{"formula": "bare W(110) surface", "case": "surface W atom (bonded to 10 W, and to C of the adsorbate; level with the adsorbate-free surface's top heavy atom; one of 3 alike) beside the adsorbed product of the step Ru(dmbd)(CO)3 → Ru(dmbd)(CO)2* + CO* (dmbd = 2,3-dimethylbutadiene), coverage = 0.88/nm2", "xc": "PBEsol ΔSCF on r²SCAN+rVV10 geometries", "remark": "its lab check passed, but had no case like this; the product may have lower forms", "binding energy of the W 4f7/2 photoemission line (zero at the Fermi level, calibrated using one measured line) [eV]": 31.18, "XPS chemical shift of W 4f7/2 from the substrate component [eV]": -0.22}